| compound | symmetry | method | mean distance from Cu to its 8 nearest neighbours [Å] |
|---|---|---|---|
| orthorhombic Fr-Rb-Cu-Ag compound Fr3RbCu3Ag | Fmmm, orthorhombic | DFT (r2SCAN) | 3.763 |
| orthorhombic Cu-Ni-Al compound Cu3NiAl6 | Amm2, orthorhombic | DFT (r2SCAN) | 2.582 |
| orthorhombic Cu-Pt-Ni-Al compound CuPt2NiAl4 | Pmmm, orthorhombic | DFT (r2SCAN) | 2.562 |
| orthorhombic La-Cu-Pd-Ni compound La2Cu5PdNi4 | Cmmm, orthorhombic | DFT (r2SCAN) | 2.506 |